First-principles data

Y3Mn2In3 (space group P-62m) by HISS → calculated E_gap 0.00 eV
rhombohedral CoCu3Al3 (space group R3m) by GGA-PBEsol → heat of formation -0.13 eV per atom
Mo7Pt (space group P4/mmm) by EAM (force field) (remark: without LO-TO splitting) → highest-frequency Γ mode without LO–TO splitting 278 1/cm
tetragonal Ti2FeIr2CoAl2 (space group P-4m2) by MACE-MPA-0 (machine-learned potential) → incompressibility 210 GPa
rhombohedral TiS2 (space group R-3m), under 3 GPa pressure by BEEF-vdW → electronic density of states near the Fermi level (within about 0.2 eV) 0.141 states/eV per atom
trigonal AgAlS2 (space group P3m1), +1% strain along [11-20], no Poisson relaxation by HSE → average distance from each atom to its closest neighbor 2.411 angstrom, shortest center-to-vertex distance in the S coordination polyhedron 2.377 angstrom, first-shell S bond distance (max.) 2.749 angstrom
C5H5Br5 (space group P21/c), at 2 GPa by HSE06+D3(BJ) → calculated minimum vertical band gap 4.819 eV
chalcopyrite CdSiAs2 (space group I-42d), -2.25% (100) biaxial strain by GGA-PBEsol → electron band mass 0.06 mₑ
hexagonal Ru9Pt (space group P-6m2) by GFN1-xTB (tight binding) → lowest zone-center optical phonon frequency (negative if imaginary) 18.11 1/cm
monoclinic SnPbGe6Se6Te2 (space group Pm) by MACE-MPA-0 (machine-learned potential) → mean atomic volume 27.6 Å3/atom
Ga6P4SbAs (space group C222) by rSCAN → hole eff. mass (directional harmonic avg.) 0.178 mₑ
tetragonal NpNi2Ge2 (space group I4/mmm) by GGA-PBEsol → magnetic moment 0.00 μB per atom
trigonal ordered In0.25Sc0.25Al0.5N (space group P3m1) by AK13 → orientationally averaged electronic relative permittivity ε_r,∞ 5.165, isotropically averaged refractive index n(λ → ∞) 2.273
tetragonal TiPt2Al (space group P4/mmm) by HSE12 (remark: doubtful: differences from other cells or methods may come from unequal k-meshes, smearings or other settings) → G_VRH 96.33 GPa, aggregate Young's modulus Y (VRH) 251.6 GPa, elastic constant C11 354.8 GPa, elastic constant C12 119.0 GPa, elastic constant C13 170.9 GPa, elastic constant C33 316.0 GPa
tetragonal Sc3CuO (space group P4/mbm) by GGA-PBEsol (remark: without LO-TO splitting) → highest-frequency Γ mode without LO–TO splitting 469 1/cm
HfTa2CrC3 (space group R3m) by PET-OMat-S (machine-learned potential) → mean atomic volume 12.0 Å3/atom